Calculated properties

wurtzite GaN in P63mc, O on N's site next to Zn on Ga's site, charge 0, atom: Zn with 3 N at 1.98 Å and 1 O at 2.19 Å, part of the defect by r2SCAN ΔSCF (remark: such values missed their lab check, which had only other elements) -> ΔEB(Zn 2p) relative to Zn_Ga (q = -1) 0.91 eV, Zn 2p initial-state CLS vs. Zn_Ga (q = -1) 0.80 eV, core-hole screening contribution to the Zn 2p binding-energy shift with respect to substitutional Zn_Ga with charge -1 0.11 eV
amorphous In-Ga-Zn oxide (In:Ga:Zn = 5:1:3), metal atom (of those within 4 Å) whose 1s level changes most at an O vacancy (charge +2) by r2SCAN ΔSCF (remark: not checked against measurements; a learned potential made the glass; without the cell's charged background, about 0.2 eV higher per unit of positive charge; most sites include a lasting rearrangement of the glass) -> Zn 2p core-level shift (CLS) averaged over 6 Zn sites and referenced to the mean Zn binding energy in the defect-free film 0.68 eV, ΔEB(Zn 2p) relative to the Zn average in the defect-free film (minimum of 6 Zn sites) -0.12 eV, Zn 2p BE shift vs. the defect-free film's Zn mean (highest of 6 sites occupied by Zn) 1.23 eV